Calculated properties

orthorhombic Ag2 Sn1 Te3 (Imm2, no. 44); r²SCAN+rVV10; free-carrier plasma frequency: 0.86 eV; square root of the mean-square Fermi velocity: 3.20 ×10⁵ m/s; bulk resistivity × electron mean free path: 232 ×10⁻¹⁶ Ω m²; ħω_p,min: 0.61 eV; largest principal value of ωp: 1.18 eV; product of bulk resistivity and mean free path (ρ0λ) along the optimal axis: 129 ×10⁻¹⁶ Ω m²
triclinic S3 Sn1 Tl1 (P-1, no. 2); r²SCAN+rVV10; NN S–S separation: 2.09 Å; nearest-neighbour Sn–S distance: 2.42 Å; nearest-neighbour Tl–S distance: 3.20 Å